LuCuS2 (P3m1), at 300 K; DFT (r2SCAN); intragrain lattice thermal conductivity along a for a grain size of 100 nm: 3.4 W/(m·K); κ<sub>L</sub> along b in a single 100 nm grain: 3.4 W/(m·K); lattice contribution to the thermal conductivity along c within one grain of size 100 nm: 1.9 W/(m·K)
CeCrB<sub>2</sub>O<sub>6</sub> (R-3), at 600 K; r2SCAN+U; intragrain lattice thermal conductivity along a for a grain size of 100 nm: 3.3 W/(m·K); κ<sub>L</sub> along b in a single 100 nm grain: 3.3 W/(m·K); lattice contribution to the thermal conductivity along c within one grain of size 100 nm: 1.9 W/(m·K)
PdPtF6 (P21/c), at 300 K; DFT (r2SCAN); intragrain lattice thermal conductivity along a for a grain size of 100 nm: 5.2 W/(m·K); κ<sub>L</sub> along b in a single 100 nm grain: 5.9 W/(m·K); lattice contribution to the thermal conductivity along c within one grain of size 100 nm: 5.0 W/(m·K)
ZnSeF (C2), at 300 K; DFT (r2SCAN); intragrain lattice thermal conductivity along a for a grain size of 100 nm: 2.2 W/(m·K); κ<sub>L</sub> along b in a single 100 nm grain: 1.2 W/(m·K); lattice contribution to the thermal conductivity along c within one grain of size 100 nm: 1.8 W/(m·K)